Calculated properties

Cs2Ag2ZrS3Se in P1
functional: MACE-MPA-0 (machine-learned potential)
lowest zone-center optical phonon frequency (negative if imaginary): 27.88 cm^-1

ordered Si$_{0.5}$Ge$_{0.5}$ in P6$_3$mc, hexagonal, +1% (10$\bar{1}$0) biaxial strain, out-of-plane dimension fixed
functional: GFN1-xTB (tight binding)
lowest zone-center optical phonon frequency (negative if imaginary): 54.31 cm^-1

Cs$_3$TlF$_4$ in R3m, rhombohedral, +2% (0001) biaxial strain, out-of-plane dimension fixed
functional: PET-MAD-S 1.6 (machine-learned potential)
lowest zone-center optical phonon frequency (negative if imaginary): 23.70 cm^-1

Ba2TiSnO6 in Fm-3m
functional: r²SCAN
lowest zone-center optical phonon frequency (negative if imaginary): 126.6 cm^-1

CeFeGe$_3$ in I4mm, tetragonal
functional: GGA-PBEsol
lowest zone-center optical phonon frequency (negative if imaginary): 105.9 cm^-1

CuZr$_2$N in R3m, rhombohedral
functional: PET-OMat-S (machine-learned potential)
lowest zone-center optical phonon frequency (negative if imaginary): 120.1 cm^-1

cubic calcium metasilicate perovskite, (110) in-plane biaxial strain of +1.5%
functional: CHGNet 0.3.0+D3(BJ) (machine-learned potential)
lowest zone-center optical phonon frequency (negative if imaginary): 115.7 cm^-1

LaNbS$_4$ in P2/c, monoclinic
functional: HSE
lowest zone-center optical phonon frequency (negative if imaginary): 67.92 cm^-1

RbCa$_2$Cl$_5$ in Immm, orthorhombic
functional: r2SCAN+D3(BJ)
lowest zone-center optical phonon frequency (negative if imaginary): 50.06 cm^-1
average high-frequency dielectric constant: 2.782
direction-averaged n(0): 1.668

Sr$_2$Sb$_2$O$_2$S$_3$ in C2/m, monoclinic, (001) in-plane biaxial strain of -1.2%
functional: GGA-PBEsol
lowest zone-center optical phonon frequency (negative if imaginary): 52.27 cm^-1

Ti$_2$Co$_3$NiAl$_6$ in I4mm, tetragonal, 3 GPa
functional: r²SCAN
lowest zone-center optical phonon frequency (negative if imaginary): 160.4 cm^-1

MgCuPd$_2$ in P4/mmm, tetragonal, using the MgPtPd$_2$ cell parameters
functional: GGA-PBEsol
lowest zone-center optical phonon frequency (negative if imaginary): 117.6 cm^-1

CoPdZn$_2$N in P4/mmm, tetragonal
functional: HSE
lowest zone-center optical phonon frequency (negative if imaginary): 97.70 cm^-1

Au$_3$Cu in Pm$\bar{3}$m, cubic
functional: EAM (force field)
lowest zone-center optical phonon frequency (negative if imaginary): 83.38 cm^-1

AlSb (aluminum antimonide), +2% [110] uniaxial strain
functional: GGA-PBEsol
lowest zone-center optical phonon frequency (negative if imaginary): 305.9 cm^-1
lattice thermal conductivity at 300 K, averaged over x, y and z: 42.10 W/m-K
lattice thermal conductivity (κ$_{xx}$ + κ$_{yy}$ + κ$_{zz}$)/3 at 300 K with one isotope per element: 43.24 W/m-K
experimental value: unstrained AlSb (F-43m): thermal conductivity 0.6 W/(cm K), or 60 W/(m K) (298 K, lattice part)

ZnMoO$_4$ (zinc molybdate) in I4$_1$/a, tetragonal, 12 GPa
functional: DFT-LDA
lowest zone-center optical phonon frequency (negative if imaginary): 31.08 cm^-1